Simulation summary

## amorphous Ga-Zn-O with Ga:Zn = 2:1, Ga atom (bonded to 4 O; 3.09 Å from the defect) at an O vacancy (charge +2; the missing O was bonded to 2 Ga and 1 Zn; nearest metals Ga at 2.1 Å, Zn at 2.1 Å, Ga at 2.5 Å, Zn at 2.8 Å and Ga at 3.1 Å)
HSE06 on r²SCAN geometries results
remark: such values missed their lab check; a learned potential made the glass; includes a lasting rearrangement of the glass
⁷¹Ga QCC (C_Q): 25.1 MHz

## amorphous oxide with a metal composition of In:Ga:Zn = 1:3:6, Ga atom (bonded to 4 O; 3.45 Å from the defect) at interstitial H (charge +1; as a hydroxyl; nearest metals Zn at 2.3 Å, Zn at 2.4 Å, Zn at 2.8 Å, Zn at 2.9 Å and In at 2.9 Å)
DFT (r2SCAN) results
remark: such values missed their lab check; a learned potential made the glass; the sign means little, as η is near 1
⁷¹Ga QCC (C_Q): 19.4 MHz
asymmetry ηQ of the quadrupole coupling tensor: 0.99

## amorphous Ga-Zn-O with Ga:Zn = 5:1, Ga atom (bonded to 5 O; 3.20 Å from the defect) at an O vacancy (charge +2; the missing O was bonded to 3 Ga; nearest metals Ga at 1.8 Å, Ga at 2.0 Å, Ga at 2.4 Å, Ga at 3.2 Å and Ga at 3.2 Å)
DFT (r2SCAN) results
remark: such values missed their lab check; a learned potential made the glass
⁷¹Ga QCC (C_Q): -18.4 MHz
asymmetry ηQ of the quadrupole coupling tensor: 0.27

## amorphous In-Ga-Zn oxide (In:Ga:Zn = 1:4:1), Ga atom (bonded to 4 O; 3.24 Å from the defect) at interstitial H (charge -1; as a hydroxyl; nearest metals Ga at 2.5 Å, Ga at 2.5 Å, Ga at 2.7 Å, Ga at 2.9 Å and Zn at 2.9 Å)
HSE06 on r²SCAN geometries results
remark: such values missed their lab check; a learned potential made the glass; metals trap two of the electrons, and in HSE06 such forms are almost never as stable as charge +1; includes a lasting rearrangement of the glass
⁷¹Ga QCC (C_Q): 20.5 MHz